Calculated properties

The recoil ejection of Br from the surface of hydroxylated m-HfO<sub>2</sub>(-111) (terminal OH: 2.3 nm⁻², bridging OH: 2.3 nm⁻²) with 3.1 nm⁻² Br replacing OH (kick along the outward normal to the Br atom, which has 2 Br-Hf bonds to the surface and lies 0.29 Å below the highest atom, 1.31 nm² cell at 0 K, one trajectory after a recoil of 6.028 eV) was studied in r2SCAN molecular dynamics, where its normal component of the Br kinetic energy after 131.8 fs equals 1.49 eV.